{"compound": "BiSbSeTe2", "system": "sheet, 2L, parallel, top-layer Te over bottom-layer Bi", "method": "PBE+D3", "remark": "doubtful", "E_vac − E_VBM [eV]": 5.78}
{"compound": "CuAu-ordered GaInP2", "space_group": "P-4m2, no. 115", "method": "PBE", "E_f [eV/atom]": -0.30}
{"compound": "NbS2", "system": "sheet, two layers, turned 180°, S over S", "method": "PBE+D3(BJ)", "work function φ [eV]": 5.38}
{"compound": "NbRu2Sc", "space_group": "Fm-3m, no. 225", "method": "SevenNet-l3i5 (machine-learned potential)", "volume per atom [Å³/atom]": 16.2}